Computed values

Within HSE06 hybrid DFT, the neutral point defect Va_As (site 1 of 3) in ordered InP0.25As0.75 (space group Pmn21) (32-atom simulation cell, with respect to the elemental phases) (remark: doubtful: it includes the strain energy of another functional's geometry) is found to have an E_f of 3.02 eV.

The (10-10) facet of Co-Pt compound CoPt5 (space group P-62m) (film 16.4 angstroms in thickness) was studied in PET-OMat-S (machine-learned potential), where its E_surf equals 2.01 J/m^2.

The point defect Ag_Pb (site 5 of 6) in Pb6S2Se3Te (space group Pm) (sublattice concentration 1/12) was studied in SevenNet-l3i5 (machine-learned potential), where its energy of substitution equals 1.12 eV.

Within SevenNet-l3i5 (machine-learned potential), ordered Rb2Al0.5InGa0.5As2O (space group P1) is found to have a ΔH_mix relative to Rb2InGaAs2O (Cm) and Rb2AlInAs2O (Cm) of -0.103 meV atom⁻¹.

Within SG4, a nanosheet of NbS2F2 (space group P-1) (2-layer-thick film) is found to have a calculated band gap Eg of 1.76 eV.

The neutral point defect Va_Cu in MgH6Cu3O6Cl2 (space group P-3m1) (36-atom simulation cell) was studied in DFT (PBEsol), where its total spin magnetic moment of the cell equals 3 μB and its maximum spin magnetic moment on a single atom equals 0.548 μB.

Within MACE-MPA-0 (machine-learned potential), Pt2Co4Ni3IrAl10 (space group Cm) is found to have an atomic volume of 12.6 A^3/atom.

Measurements on bulk Sn (α, Fd-3m) find a band gap of 0.0 eV (0 K). Within HSE06 hybrid DFT, the (001) surface of bct Sn (space group I4/mmm) (6.7 Å film) is found to have a calculated band gap Eg of 0.00 eV.

Within HISS, full-Heusler FeCo2Ga is found to have a density of states within about 0.4 eV of the Fermi energy of 0.391 states/eV per atom, a spin polarization ratio near the Fermi energy of -45.55 % and a maximum spin magnetic moment on a single atom of 3.350 μB.

Within r2SCAN+D3(BJ), a neutral Hf interstitial in HfZrTaS6 (space group P312) (27-atom cell) is found to have a max. displacement of host atoms of 0.082 Å.

Within DFT (PBEsol), the W-Ni-Ir-Co compound W4NiIr5Co6 (space group Pmm2) (pair in the middle configuration) is found to have a density of states within about 0.4 eV of the Fermi energy of 0.733 states/eV per atom, a spin polarization ratio near the Fermi energy of -2.53 %, a total spin magnetic moment of the cell of 4.34 μB, a maximum spin magnetic moment on a single atom of 0.901 μB and a defect pairing energy (negative when pairing is favourable) of -0.083 eV.

Within r2SCAN meta-GGA, the rubidium molybdenum selenide RbMo3Se3 (space group P63/m) is found to have an atomic volume of 24.7 A^3/atom.

K2AuMnBr6 (space group P-1) was studied in DFT (PBEsol), where its unit-cell parameter a equals 7.001 Å, its b equals 7.007 Å and its c-axis lattice parameter equals 7.957 Å.

The (11-20) facet of cesium sodium mercury fluoride CsNaHgF6 (space group P312) (film 8.9 angstroms in thickness) was studied in HSE06 hybrid DFT (remark: doubtful: the cells may differ in a second way, such as a distortion that only some of them made, so their differences needn't come from the stated change), where its calculated band gap Eg equals 0.43 eV.

The (010) facet of beryllium mercury sulfide BeHgS2 (space group Pmn21) (film 7.6 angstroms in thickness) was studied in DFT (PBEsol), where its E_vac − E_VBM equals 5.46 eV.

A neutral Ni vacancy (4-fold site) in Ca2PdNi3As4 (space group P-4m2) (30-atom cell) was studied in PBEsol+DMFT, where its largest persistent d-electron local moment in the paramagnet equals 0.123 μB and its instantaneous d-shell moment (maximum over sites) equals 1.013 μB.

Within HSE06 hybrid DFT, a neutral Bi vacancy (12-fold site) in Ba7Bi3O2 (space group I4/mmm) (24-atom cell, from the pure elements) (remark: doubtful: it includes the strain energy of another functional's geometry) is found to have an E_f of 4.36 eV.

Within HSE06 hybrid DFT, the V-Pd compound V5Pd (space group Cmmm) (remark: doubtful: it includes the strain energy of another functional's geometry) is found to have a formation energy from the elements of -0.14 eV atom⁻¹.

Within MACE-MPA-0 (machine-learned potential), the Ni-Cu-Al compound Ni2CuAl5 (space group R3m) is found to have a polycrystalline shear modulus in the Voigt-Reuss-Hill approximation of 37.67 GPa, a modulus of elasticity (Hill average) of 100.9 GPa, an elastic stiffness coefficient c11 of 136.5 GPa, an elastic stiffness coefficient c12 of 83.60 GPa, an elastic stiffness coefficient c13 of 75.99 GPa and an elastic stiffness coefficient c33 of 207.3 GPa.

Within HSE06 hybrid DFT, Si substituting for As in RaCd2As2 (space group P-3m1) (8.33% Si) is found to have a calculated width of the largest electronic gap close to EF of 0.524 eV and a calculated HOMO-LUMO gap of 0.000 eV.

the calcium chromium fluoride CaCrF5 (space group C2/c) was studied in r2SCAN+rVV10, where its maximum spin magnetic moment on a single atom equals 2.365 μB.

The neutral point defect Te_i in ordered HfSe1.75Te0.25 (space group P3m1) (36-atom simulation cell) was studied in rVV10, where its density of states within about 0.4 eV of the Fermi energy equals 0.211 states/eV per atom.

Within HSE06 hybrid DFT, the (111) facet of Mg-Ga compound MgGa3 (space group Pm-3m) (film 4.8 angstroms in thickness) is found to have a calculated band gap Eg of 0.00 eV.

MgZnSe2 (space group Pna21) was studied in r2SCAN+rVV10, where its CBM effective mass equals 0.18 m_e.